We ran r²SCAN on monoclinic AgTa(PO4)2 (C2/m, no. 12) and found that its average partial charge on silver by Bader partitioning is 0.73 e, its average partial charge on tantalum by Bader partitioning is 3.17 e, its average partial charge on phosphorus by Bader partitioning is 3.90 e and its average partial charge on oxygen by Bader partitioning is -1.46 e.

When cubic HfAgAu2 intermetallic (Fm-3m, no. 225) is calculated with r²SCAN, the average partial charge on hafnium by Bader partitioning is 1.91 e, the average partial charge on silver by Bader partitioning is -0.02 e and the average partial charge on gold by Bader partitioning is -0.94 e.

We ran r²SCAN on tetragonal yttrium scandium silicide Y2ScSi2 (P4/mbm, no. 127) and found that its average partial charge on yttrium by Bader partitioning is 1.48 e, its average partial charge on scandium by Bader partitioning is 0.88 e and its average partial charge on silicon by Bader partitioning is -1.92 e.

We ran r2SCAN+rVV10 on orthorhombic bismuth aluminum selenide BiAlSe3 (Ama2, no. 40) and found that its average partial charge on bismuth by Bader partitioning is 1.18 e, its average partial charge on aluminum by Bader partitioning is 2.20 e and its average partial charge on selenium by Bader partitioning is -1.13 e.

When Cs3Rb3ZnF8 (R-3m) is calculated with r²SCAN, the average partial charge on cesium by Bader partitioning is 0.90 e, the average partial charge on rubidium by Bader partitioning is 0.89 e, the average partial charge on zinc by Bader partitioning is 1.49 e and the average partial charge on fluorine by Bader partitioning is -0.86 e.

We ran r²SCAN on Y2Ni15Ir2 (R-3m) and found that its average partial charge on yttrium by Bader partitioning is 1.77 e, its average partial charge on nickel by Bader partitioning is -0.16 e and its average partial charge on iridium by Bader partitioning is -0.59 e.

We ran r2SCAN+rVV10 on BaSn2Sb2 (R-3m) and found that its average partial charge on barium by Bader partitioning is 1.23 e, its average partial charge on tin by Bader partitioning is 0.35 e and its average partial charge on antimony by Bader partitioning is -0.97 e.

When CaNi4Ga8 (I4/mmm) is calculated with r²SCAN, the average partial charge on calcium by Bader partitioning is 1.32 e, the average partial charge on nickel by Bader partitioning is -0.41 e and the average partial charge on gallium by Bader partitioning is 0.04 e.

When Nb8V2W (C2/m) is calculated with r²SCAN, the average partial charge on niobium by Bader partitioning is 0.07 e, the average partial charge on vanadium by Bader partitioning is 0.22 e and the average partial charge on tungsten by Bader partitioning is -1.01 e.

When tetragonal Ta5W4Pt intermetallic (P4/mmm, no. 123) is calculated with r²SCAN, the average partial charge on tantalum by Bader partitioning is 0.86 e, the average partial charge on tungsten by Bader partitioning is -0.69 e and the average partial charge on platinum by Bader partitioning is -1.52 e.

We ran r2SCAN+U+rVV10 on monoclinic rubidium potassium copper chloride RbKCuCl4 (P21/m, no. 11) and found that its average partial charge on rubidium by Bader partitioning is 0.87 e, its average partial charge on potassium by Bader partitioning is 0.86 e, its average partial charge on copper by Bader partitioning is 0.96 e and its average partial charge on chlorine by Bader partitioning is -0.67 e.

When rhombohedral Mn5Ni8Sn3 intermetallic (R-3m, no. 166) is calculated with r²SCAN, the average partial charge on manganese by Bader partitioning is 0.64 e, the average partial charge on nickel by Bader partitioning is -0.48 e and the average partial charge on tin by Bader partitioning is 0.22 e.

We ran r2SCAN+U on monoclinic barium iron niobium oxide Ba3FeNb2O9 (C2/m, no. 12) and found that its average partial charge on barium by Bader partitioning is 1.59 e, its average partial charge on iron by Bader partitioning is 1.52 e, its average partial charge on niobium by Bader partitioning is 2.80 e and its average partial charge on oxygen by Bader partitioning is -1.32 e.

When Ba2ZnTcO6 (Fm-3m) is calculated with r²SCAN, the average partial charge on barium by Bader partitioning is 1.60 e, the average partial charge on zinc by Bader partitioning is 1.40 e, the average partial charge on technetium by Bader partitioning is 2.48 e and the average partial charge on oxygen by Bader partitioning is -1.18 e.

When CdInPuBr6 (P-31c) is calculated with r2SCAN+U, the average partial charge on cadmium by Bader partitioning is 1.10 e, the average partial charge on indium by Bader partitioning is 0.79 e, the average partial charge on plutonium by Bader partitioning is 1.96 e and the average partial charge on bromine by Bader partitioning is -0.64 e.

When orthorhombic calcium magnesium telluride CaMgTe2 (Pmmn, no. 59) is calculated with r2SCAN+rVV10, the average partial charge on calcium by Bader partitioning is 1.46 e, the average partial charge on magnesium by Bader partitioning is 1.65 e and the average partial charge on tellurium by Bader partitioning is -1.56 e.